First-principles data

With r²SCAN+rVV10, we obtain for K3CeHo2S6 (C2/m) a separation of the two highest valence bands in the VBM spin channel of 2.00 eV and an energy spacing ΔE between the α- and β-spin valence-band tops of 1.97 eV. With r²SCAN shifted to the HSE06 gap, we obtain for Ag₂Se₂Sr (R3̄m) a calculated offset of the absorption onset above the band gap of 0.03 eV, a photon energy hν at the 10 per micron onset of direct absorption of 2.78 eV, an α_direct at λ = 589 nm of 7.8 per μm and an ideal solar cell efficiency η (thickness L = 0.5 μm, direct absorption) of 24.8 %.